## Li2GeF6 (101) surface (space group No. 136), 8.1 Å thick film
hybrid DFT (HSE06) results
nearest-neighbor distance averaged over all atoms: 1.825 Å
distance between the top and bottom atomic planes of the slab: 6.814 Å
shortest nearest-neighbor distance: 1.775 Å

## Zr4CuSe4S4 (space group No. 216)
DFT (r2SCAN) results
computed band gap: 0.00 eV

## CuPtBiS3 (copper platinum bismuth sulfide) (space group No. 19), (001)-oriented surface, 18.7 Å thick film
r2SCAN+D3(BJ)-ATM+SOC results
electron affinity χ: 4.34 eV

## CaSn2Te3 (calcium tin telluride), (001) thin film, film thickness ~13 Å, {110}-oriented with respect to the parent cubic axes, S in place of the outermost Te
hybrid DFT (HSE06) results
computed E_g^dir: 1.097 eV

## Li-Zr-Pt-Ga compound LiZrPtGa (space group No. 216)
hybrid DFT (HSE06) results
computed band gap: 1.80 eV

## La2Pt3HfGe4 (lanthanum platinum hafnium germanide) (space group No. 115)
DFT (PBEsol) results
ΔH_f: -0.97 eV/atom

## Zr2Ir3PtSi4 (zirconium iridium platinum silicide) (space group No. 115), neutral missing Ir atom (5-fold site), 40-atom simulation cell
mBEEF results
DOS within ~0.4 eV of E_F: 0.363 states/eV per atom

## V4AlSe8 (space group F-43m), (001) surface, 5.0 Å film
DFT (PBEsol) results
remark: doubtful: so small a gap may close between the k-points
computed band gap: 0.08 eV

## Mg-Ni-Al compound MgNi2Al (space group No. 123), (110)-oriented surface, 4.1 Å thick film
DFT (PBEsol) results
computed band gap: 0.00 eV

## A15 V3Sn, substitutional Ti impurity at the vanadium site, site fraction 1/24
hybrid DFT (HSE06) results
substitutional energy: 0.03 eV

## K2NaI3 (potassium sodium iodide) (space group No. 71), (100)-oriented surface, 4.8 Å thick film
hybrid DFT (HSE06) results
nearest-neighbor distance averaged over all atoms: 3.218 Å
distance between the top and bottom atomic planes of the slab: 6.297 Å
shortest nearest-neighbor distance: 3.060 Å

## Ga5N2As3 (space group C2), neutral O interstitial, 30-atom cell, from the pure elements
hybrid DFT (HSE06) results
remark: doubtful: it includes the strain energy of another functional's geometry
defect formation energy: -0.94 eV

## AuAgS4 (gold silver sulfide) (space group No. 13), substitutional As impurity at the S site (site 1 of 2), site fraction 1/16
hybrid DFT (HSE06) results
computed widest gap in the density of states around E_F: 0.374 eV
computed E_gap (HOMO-LUMO): 0.000 eV

## Ti2GaN MAX phase
hybrid DFT (HSE06) results
DOS within ~0.4 eV of E_F: 0.309 states/eV per atom

## alpha-Rb2Te (space group Pnma), (010) surface, 11.0 Å film
DFT (PBEsol) results
electron affinity χ: 1.67 eV
experiment: Rb2Te (phase not stated): electron affinity = 0.5 eV

## Mg-Au-Bi compound Mg4Au3Bi (space group No. 166), substitutional Pt impurity at the Au site (8-fold site), x_Pt = 16.7%
DFT (PBEsol) results
DOS within ~0.4 eV of E_F: 0.294 states/eV per atom